DFT results

r2SCAN-D4/SMD//B3LYP-D4 predicts that the cleavage of the Sn–O bond by HF in water for the Sn(OH)3-OSn(OH)3 cluster model of SnO2 (with 6 extra explicit water molecules and 1 M etchant, route where the new group first attaches to the metal) (remark: this method missed its lab check; the vibrations don't confirm a saddle; includes the metal's uptake of water; the metal may hold too few waters; forms with a further bridge, which can be much lower, were left out) has a Gibbs free energy of TS3 (Sn-O bond cleavage) relative to the separated reactants at 25 °C of -100.9 kJ mol⁻¹.